First-principles data

[r2SCAN meta-GGA] FrIF4 in I4/mcm: mean atoms-in-molecules (AIM) basin volume for Fr = 41.6 Å3, mean atoms-in-molecules (AIM) basin volume for I = 26.4 Å3, mean atoms-in-molecules (AIM) basin volume for F = 18.3 Å3
[r2SCAN meta-GGA] ScSnH in P-6m2: mean atoms-in-molecules (AIM) basin volume for Sc = 11.3 Å3, mean atoms-in-molecules (AIM) basin volume for Sn = 30.2 Å3, mean atoms-in-molecules (AIM) basin volume for H = 7.3 Å3
[r2SCAN meta-GGA] BiMn2Y5 in No. 140: mean atoms-in-molecules (AIM) basin volume for Y = 21.3 Å3, mean atoms-in-molecules (AIM) basin volume for Mn = 33.1 Å3, mean atoms-in-molecules (AIM) basin volume for Bi = 44.5 Å3
[r2SCAN meta-GGA] FH3Sr2 in No. 26: mean atoms-in-molecules (AIM) basin volume for Sr = 18.0 Å3, mean atoms-in-molecules (AIM) basin volume for H = 11.9 Å3, mean atoms-in-molecules (AIM) basin volume for F = 15.2 Å3
[r2SCAN meta-GGA] Ca4RhIr in C2/c: mean atoms-in-molecules (AIM) basin volume for Ca = 16.8 Å3, mean atoms-in-molecules (AIM) basin volume for Rh = 37.6 Å3, mean atoms-in-molecules (AIM) basin volume for Ir = 51.4 Å3
[r²SCAN+rVV10] BaGe2Te4 in I4/m: mean atoms-in-molecules (AIM) basin volume for Ba = 32.1 Å3, mean atoms-in-molecules (AIM) basin volume for Ge = 20.7 Å3, mean atoms-in-molecules (AIM) basin volume for Te = 42.1 Å3
[r²SCAN+rVV10] C20H12N4NiS8 in No. 2: mean atoms-in-molecules (AIM) basin volume for Ni = 13.3 Å3, mean atoms-in-molecules (AIM) basin volume for C = 9.4 Å3, mean atoms-in-molecules (AIM) basin volume for N = 21.5 Å3, mean atoms-in-molecules (AIM) basin volume for H = 6.4 Å3, mean atoms-in-molecules (AIM) basin volume for S = 23.7 Å3
[r²SCAN+U] Ba2O4V in No. 139: mean atoms-in-molecules (AIM) basin volume for Ba = 23.1 Å3, mean atoms-in-molecules (AIM) basin volume for V = 6.9 Å3, mean atoms-in-molecules (AIM) basin volume for O = 13.3 Å3
[r²SCAN+U] MnO5S in No. 15: mean atoms-in-molecules (AIM) basin volume for Mn = 6.7 Å3, mean atoms-in-molecules (AIM) basin volume for S = 3.3 Å3, mean atoms-in-molecules (AIM) basin volume for O = 13.5 Å3
[r²SCAN+rVV10] NaRbS in No. 129: mean atoms-in-molecules (AIM) basin volume for Rb = 29.7 Å3, mean atoms-in-molecules (AIM) basin volume for Na = 9.6 Å3, mean atoms-in-molecules (AIM) basin volume for S = 42.3 Å3
[r2SCAN meta-GGA] CaNpP2Rh5 in No. 123: mean atoms-in-molecules (AIM) basin volume for Ca = 12.2 Å3, mean atoms-in-molecules (AIM) basin volume for Np = 17.4 Å3, mean atoms-in-molecules (AIM) basin volume for Rh = 16.9 Å3, mean atoms-in-molecules (AIM) basin volume for P = 15.3 Å3
[r²SCAN+rVV10] CdCl5RbSr in No. 15: mean atoms-in-molecules (AIM) basin volume for Rb = 29.5 Å3, mean atoms-in-molecules (AIM) basin volume for Sr = 18.8 Å3, mean atoms-in-molecules (AIM) basin volume for Cd = 20.3 Å3, mean atoms-in-molecules (AIM) basin volume for Cl = 37.4 Å3
[r2SCAN meta-GGA] B2HoIr3 in No. 191: mean atoms-in-molecules (AIM) basin volume for Ho = 14.2 Å3, mean atoms-in-molecules (AIM) basin volume for Ir = 17.2 Å3, mean atoms-in-molecules (AIM) basin volume for B = 6.9 Å3
[r2SCAN meta-GGA] InLa2Pt4Sn in No. 164: mean atoms-in-molecules (AIM) basin volume for La = 20.6 Å3, mean atoms-in-molecules (AIM) basin volume for Pt = 24.0 Å3, mean atoms-in-molecules (AIM) basin volume for In = 18.8 Å3, mean atoms-in-molecules (AIM) basin volume for Sn = 20.6 Å3
[r²SCAN+rVV10] C12H8O4 in No. 15: mean atoms-in-molecules (AIM) basin volume for C = 9.5 Å3, mean atoms-in-molecules (AIM) basin volume for H = 5.1 Å3, mean atoms-in-molecules (AIM) basin volume for O = 15.6 Å3
[r²SCAN+rVV10] K2CmCl5 in No. 62: mean atoms-in-molecules (AIM) basin volume for K = 20.0 Å3, ⟨V_Bader⟩(Cm) = 18.9 Å3, mean atoms-in-molecules (AIM) basin volume for Cl = 30.7 Å3
[r2SCAN meta-GGA] Cu2FePt2 in No. 12: mean atoms-in-molecules (AIM) basin volume for Fe = 10.0 Å3, mean atoms-in-molecules (AIM) basin volume for Pt = 17.5 Å3, mean atoms-in-molecules (AIM) basin volume for Cu = 10.8 Å3
[r²SCAN+rVV10] Bi3Sb in No. 25: mean atoms-in-molecules (AIM) basin volume for Bi = 34.0 Å3, mean atoms-in-molecules (AIM) basin volume for Sb = 35.1 Å3
[r2SCAN meta-GGA] AuBa2Ga4Zn3 in No. 115: mean atoms-in-molecules (AIM) basin volume for Ba = 26.0 Å3, mean atoms-in-molecules (AIM) basin volume for Au = 26.4 Å3, mean atoms-in-molecules (AIM) basin volume for Zn = 19.5 Å3, mean atoms-in-molecules (AIM) basin volume for Ga = 21.3 Å3
[r2SCAN meta-GGA] Ba2Mg6Si3 in No. 189: mean atoms-in-molecules (AIM) basin volume for Ba = 29.0 Å3, mean atoms-in-molecules (AIM) basin volume for Mg = 10.7 Å3, mean atoms-in-molecules (AIM) basin volume for Si = 49.2 Å3
[r²SCAN+U] Cu3LaO4 in No. 223: mean atoms-in-molecules (AIM) basin volume for La = 16.2 Å3, mean atoms-in-molecules (AIM) basin volume for Cu = 11.4 Å3, mean atoms-in-molecules (AIM) basin volume for O = 11.3 Å3
[r2SCAN meta-GGA] GaInScY in No. 216: mean atoms-in-molecules (AIM) basin volume for Y = 17.2 Å3, mean atoms-in-molecules (AIM) basin volume for Sc = 13.7 Å3, mean atoms-in-molecules (AIM) basin volume for In = 31.7 Å3, mean atoms-in-molecules (AIM) basin volume for Ga = 28.1 Å3
[r²SCAN+rVV10] Al2SeTe2 in No. 44: mean atoms-in-molecules (AIM) basin volume for Al = 7.8 Å3, mean atoms-in-molecules (AIM) basin volume for Te = 46.1 Å3, mean atoms-in-molecules (AIM) basin volume for Se = 41.0 Å3
[r2SCAN meta-GGA] Ag2RhSe6V2 in No. 2: mean atoms-in-molecules (AIM) basin volume for Ag = 27.9 Å3, mean atoms-in-molecules (AIM) basin volume for Rh = 15.3 Å3, mean atoms-in-molecules (AIM) basin volume for V = 10.1 Å3, mean atoms-in-molecules (AIM) basin volume for Se = 26.6 Å3